According to r2SCAN meta-GGA, Au5Cd in C2/m has an E_form of -0.10 eV per atom.
According to DFT (PBE), half-Heusler MnPtSb has an E_form of -0.33 eV per atom.
According to r2SCAN meta-GGA, AlPN2 in Cc has a volume per atom of 13.0 Å^3/atom.
According to r2SCAN meta-GGA, Nb4CrGe3 in #140 has a √⟨v_F²⟩ of 2.18 10⁵ m/s.